When the band of the bend of SiH bonded to three Si (8 modes per cell) at the reacting site after the step SiHCl3(g) → SiCl3* + H* (at two bonded surface atoms (bare Si and bare Si)) on otherwise H-covered Si(110) (1.3 nm² cell) is calculated with PBEsol (remark: not checked against measurements; the product may have lower forms; rough, from few k-points), the infrared intensity (per cell, summed over both in-plane directions) is 2100 km/mol.